{"compound": "gaseous Me2NNH2", "system": "name: 1,1-dimethylhydrazine", "method": "ωB97X-D3(BJ)", "ZPE correction [eV]": 2.997}
{"compound": "bixbyite In2O3", "system": "magnesium-fluorine pair (Mg_In–F_O), lowest-energy configuration for each charge state", "method": "HSEsol", "remark": "not checked against measurements", "charge-state transition level (0/+1) referenced to the VBM [eV]": 0.26, "pressure dependence of the (+1/0) level above E_V, d(E_T − E_V)/dP [meV/GPa]": -8, "d(E_C − E_T)/dp, +1/0 level [meV/GPa]": 43}
{"compound": "1L-MoS2 after S → O exchange of 2.9 S per nm²", "system": "reaction S(surface) + 1/2 O2(g) → O(surface) + 1/2 S2(g), 1.40 nm² slab cell", "method": "RPBE//r2SCAN+rVV10", "remark": "not checked against measurements", "mean energy of reaction for building up this coverage from zero [eV]": -0.64}
{"compound": "a-Si3N4 with 4.3 NH2/nm² and 4.3 NH/nm²", "system": "reaction C3H7Cl2Si* + H2O → C3H8Cl2OSi + H* at a full inhibitor layer of trichloro(propyl)silane (bound by Si(nPr)Cl3 + H* → SiC3H7Cl2* + HCl; 2.6 per nm²), in-plane cell area 1.16 nm², pressure of the gas 10 Pa", "method": "transition-state theory on r2SCAN+rVV10", "remark": "this method missed its lab check on layers' densities and losses; its edge-sharing tetrahedra may be unusually reactive; one patch of a glass that a learned potential made; the slab has a lower form", "−k_B d ln k_des/d(1/T) of the gaseous product at 250 °C [eV]": 0.68, "log10 of the frequency factor for desorption of the gaseous product in s⁻¹ at 250 °C": 17.9, "base-10 logarithm of the product desorption rate constant in s⁻¹ at 250 °C": 11.4}
{"compound": "the reaction MoO2Br* → MoOBr* + O* on Mo(111)", "method": "rev-vdW-DF2", "remark": "this method missed its lab check", "activation barrier relative to the adsorbed reactant [eV]": 0.85}
{"compound": "Ta2N", "space_group": "P-3m1", "system": "randomly placed S atoms on N sites, 12.1 per 100 lattice sites, or 36% of the N sites, atoms at rest, averaged over directions", "method": "r2SCAN + Kubo-Greenwood on PBEsol geometries", "remark": "not checked against measurements", "electrical resistivity in the T → 0 limit [micro-ohm cm]": 69.5, "ρ_res/c (c = defect concentration) [μΩ cm per % of sites]": 5.7}
{"compound": "gas-phase reaction e + MnCl(CO)2 → Mn(CO)2 + Cl⁺ + 2e", "method": "r2SCAN-D4//ωB97X-D3(BJ)", "remark": "not checked against measurements", "thermodynamic energy threshold E_thr at 0 K [eV]": 16.83}
{"compound": "reaction Ti(CH3CH(CH2)CH3)CpCl2* + H* → TiCpCl2* + CH3CH(CH3)CH3* on Al-terminated γ-TiAl(110)", "method": "RPBE//rev-vdW-DF2", "remark": "this method puts whole depositions too far uphill; may include the slab's own magnetism", "ΔE of reaction with adsorbates at infinite separation [eV]": -1.54}
{"compound": "clean (0001) surface of cobalt", "system": "reaction [C4H9S]* + MoO2Cl2 → Cl* + [C4H9S]MoO2Cl at a full inhibitor layer of butanethiol (bound by BuSH → C4H9S* + ½ H2; 6.1 per nm²), in-plane cell area 1.47 nm², pressure of the gas 10 Pa", "method": "transition-state theory on r2SCAN+rVV10", "remark": "not checked against measurements; from a constrained structure, not a true saddle; the separated products may be too high; the top may be a constrained point on the way into the layer; with estimated vibrations", "log10(net TOF / s⁻¹) at 250 °C, without competing reactions": -19.2, "log10(net TOF / s⁻¹) at 400 °C, without competing reactions": -15.1, "log10(net TOF / s⁻¹) at 550 °C, without competing reactions": -12.4}
{"compound": "yttrium and silicon co-doped monoclinic ZrO2 (P21/c) on 6.25% and 3.12% of cation sites respectively, with 1.56% of O sites vacant for charge compensation", "system": "cell and ions relaxed to zero stress, single Zr29Y2SiO63 SQS cell", "method": "HSE06 on r2SCAN+rVV10 geometries", "remark": "not checked against measurements", "E_HOMO − E_HOMO(polar Pca2_1 phase), anion-aligned [eV]": 0.01, "CBM relative to the polar Pca21 phase's CBM, anion-aligned [eV]": 0.09}
{"compound": "a-HfO2 with 6.7 F/nm²", "system": "reaction Hf* + 4 F* + 4 SiCl4(g) → Hf vacancy + HfCl4(g) + 4 SiFCl3(g) at a top Hf atom (originally bonded to 5 F and 1 O), 1.19 nm² slab cell", "method": "RPBE//r2SCAN+rVV10", "remark": "r2SCAN+rVV10 missed its lab check on which materials etch; one patch of a glass that a learned potential made; the surface is metastable, as it has a lower form", "overall reaction energy, normalized per atom removed [eV]": 0.57}
{"compound": "substitutional nitrogen impurity (N_O) in an amorphous oxide of In and Zn in the atomic ratio 1:5", "system": "at an O site with original bond lengths of 2.02, 2.04 and 2.05 Å (Zn–O) and 2.30 Å (In–O)", "method": "HISS", "remark": "a learned potential made the glass; not checked against measurements, and a related check on crystals missed; a single hole may be bound too weakly; one site in one model", "donor ionization energy (0/+1) [eV]": 0.74, "charge-state transition level (−1/0) under the CBM [eV]": 1.15, "charge-state transition level (0/+1) referenced to the VBM [eV]": 2.13, "acceptor ionization energy (−1/0) [eV]": 1.72}
{"compound": "amorphous InGaZnO4 (cooled at 270 K/ps)", "system": "O atom (neighbours Ga at 1.81 Å (which has 3 O), Zn at 1.98 Å (4 O), In at 2.12 Å (5 O); 2.85 Å from the defect) at an O vacancy (charge +1; the missing O was bonded to 1 In, 1 Ga and 2 Zn; nearest metals Ga at 1.9 Å, In at 2.2 Å, Zn at 2.4 Å, Zn at 2.6 Å and Ga at 3.4 Å)", "method": "HSE06 on r2SCAN geometries", "remark": "a learned potential made the glass; this form is never the stable one in HSE06", "s-orbital spin population in the atom's PAW sphere [electrons]": 0.005, "p-orbital spin population in the atom's PAW sphere [electrons]": 0.049}
{"compound": "wurtzite AlN", "space_group": "P63mc", "system": "O on N's site, charge +1, no free-carrier scattering, 1e20 defects/cm³, 300 K, relaxation-time approximation", "method": "r2SCAN + T-matrix and Boltzmann transport", "remark": "this method missed its lab check on dopants that give free carriers; the defect's scattering is probably a little low", "phonon frequency at 50% cumulative lattice thermal conductivity [THz]": 4.8, "Λ_ph at 50% cumulative κ_ph [nm]": 360}
{"compound": "hcp Pb", "system": "r2SCAN-optimized geometry", "method": "LAK + Boltzmann transport with a constant relaxation time", "remark": "the same calculation in r2SCAN missed its lab check on Hall coefficients for a constant mean free path; a component's sign depends on the scattering that is assumed", "ordinary R_H (B ∥ a, B → 0, 295 K) [×10⁻¹⁰ m³/C]": -0.090, "normal Hall coefficient at 295 K in a weak magnetic field parallel to c (negative for n-type conduction) [×10⁻¹⁰ m³/C]": 0.182, "direction-averaged initial slope dρ_H/dB of the ordinary Hall resistivity at 295 K (negative if electron-like) [×10⁻¹⁰ m³/C]": 0.000}
{"compound": "C_i at the (211) twin in C11b WSi2", "system": "1 solute atom per 0.85 nm²", "method": "RPBE", "remark": "not checked against measurements", "segregation energy for the energetically preferred site, interstitial solute in bulk WSi2 as reference (negative = stable segregation) [eV]": -2.43}